Within HSE06-D3(BJ)//r2SCAN+rVV10, the reaction [C2H5O]* + MoO2Cl2 → Cl* + [C2H5O]MoO2Cl at a full inhibitor layer of ethanol (bound by EtOH + OH* → C2H5O* + H2O; 4.1 per nm²), less one molecule per cell, on amorphous TiO2 with 4.1 OH per nm² (1.46 nm² cell) (remark: not checked against measurements; one patch of a glass that a learned potential made) is found to have an overall reaction energy, separated reactants to separated products of -0.01 eV.

Within r2SCAN+rVV10, a vacuum-separated HfO2 (010) slab containing 5 cation planes and constructed from the non-centrosymmetric orthorhombic structure (space group Pca2_1) (polar axis c, bare) (remark: not checked against measurements; it may have no barrier to the lower form; only metastable) is found to have an average metal–oxygen bond distance for O bonded to 2 cations on the side with the higher vacuum level of 1.98 angstrom, an average net Bader charge of O with 2 cation neighbors at the face with the higher E_vac of -1.23 e, an average metal–oxygen bond distance for O bonded to 4 cations on the side with the higher vacuum level of 2.21 angstrom and an average net Bader charge of O with 4 cation neighbors at the face with the higher E_vac of -1.36 e.

Within harmonic transition-state theory on rev-vdW-DF2, the reaction MoBr* → Mo* + Br* on Si-terminated Mo3Si(110) (remark: this method missed its lab check on barriers) is found to have a log10 of the forward rate coefficient in s⁻¹ at 200 °C of 3.4, a log10 of the forward rate coefficient in s⁻¹ at 300 °C of 5.0, a log10 of the forward rate coefficient in s⁻¹ at 400 °C of 6.1 and a lg(k_rev/s⁻¹) at 300 °C, site-normalised, unit coverages of 12.4.

Cleavage on the (101) plane of Pt2Si in I4/mmm was studied in DFT-r2SCAN (remark: this method missed its lab check; leaves out plastic flow and lattice trapping), where its mode I critical stress intensity factor from the Griffith criterion, minimized over crack-front directions equals 0.74 MPa m^0.5 and its maximum Griffith mode-I fracture toughness over crack-front directions equals 0.81 MPa m^0.5.